| crystal | system | functional | remark | result |
|---|---|---|---|---|
| α-cristobalite SiO₂(101) with 4.9 Q³ silanols/nm² | C atom (in C2H5Al; bonded to 2 H and Al) of the adsorbed product of the step O-AlMe2* + H → O-AlMe(CH2)* + H2 (earlier: AlMe3 monomer binds at O-H and loses Me as CH4), coverage 0.61 × 10¹⁴ cm⁻² | r2SCAN ΔSCF on r2SCAN+rVV10 geometries | its lab check passed, but had no case like this; the product may have lower forms; less sure, as electrons probably drifted into a level that the hole pulls down; about the mean of a spin-split line | C 1s binding energy (referenced to the vacuum level of the adsorbate-free surface, calibrated to one measured line) 289.74 eV |
| Ru(0001)-(2×2) with 0.25 ML of O in hcp sites | C atom (bonded to 3 H and O) of intact adsorbed MeOH, coverage 0.99 × 10¹⁴ cm⁻² | PBEsol ΔSCF on r2SCAN+rVV10 geometries | - | carbon 1s electron binding energy below the Fermi level after calibration against a single experimental peak 286.16 eV |
| Mo(110)-(2×1) with 0.5 ML of O in threefold hollow sites | C atom (in C3H9Si; bonded to 3 H and Si; one of 3 alike) of reacted SiHMe3 (split into C3H9Si (on O) and H (on Mo)), coverage 0.89 × 10¹⁴ cm⁻² | PBEsol ΔSCF on r2SCAN+rVV10 geometries | its lab check passed, but had no case like this; other products may be lower | carbon 1s electron binding energy below the Fermi level after calibration against a single experimental peak 284.11 eV |
| clean NiSi(010) (Pnma setting, b the shortest axis) | C atom (in CH3; bonded to 3 H, and to Si of the surface; 1.5 Å above the adsorbate-free surface's top heavy atom) of reacted GaMe3 (split into CH3Ga (on Ni and Si) and 2 × CH3 (on Si)), coverage 0.89 × 10¹⁴ cm⁻² | RPBE ΔSCF on r2SCAN+rVV10 geometries | its lab check passed, but had no case like this; the thin slab distorts; the surface is metastable, as it has a lower form; other products may be lower | carbon 1s electron binding energy below the Fermi level after calibration against a single experimental peak 283.74 eV |